YB12/AlN(10-10) contact by r2SCAN with HSE06 band edges (remark: this method failed its lab check) -> Φ_Bn 2.20 eV, Φ_Bp 3.41 eV
Cr(110) on a TiSi-terminated Ti5Si3(10−11) substrate by r2SCAN+rVV10 -> ideal work of separation (W_sep) 3.46 J m⁻², work of adhesion W_ad (at most 2γ_metal) 3.46 J m⁻², contact angle 84 deg, equilibrium interfacial distance d_0 1.86 Å